DFT results

Q: What does DFT-PBEsol give for W located at the Σ5 (001) twist grain boundary of fcc Rh (one solute atom per 0.72 nm²) (remark: the same calculation in r2SCAN missed its lab check)?
A: The E_seg at the most favorable segregation site, relative to a substitutional site in bulk Rh (negative if bound) is -0.18 eV.